compound  space group  system  theory  remark  result
tetragonal RhCuAl$_4$  I422, #97  (100) surface plane, 12.1 Å film  r2SCAN  doubtful  D(E) averaged from about 0.2 eV below to about 0.2 eV above E$_F$ 0.424 states/eV per atom
monoclinic Hf$_2$PS$_2$Cl  Pm, #6  ultrathin sheet, 4 layers  PBE+D3(BJ)  doubtful  ionization potential 5.4 eV
Sc2InAlN4  Pmm2  Cd substituting for Al, 1 in 4  PBEsol  doubtful  net μ$_{spin}$ per cell 0.349 μ_B; largest atomic spin magnetic moment 0.052 μ_B
HfOS  P213  (001) surface, 11.3 Å film  PBEsol  doubtful  shortest nearest-neighbor distance 1.910 Å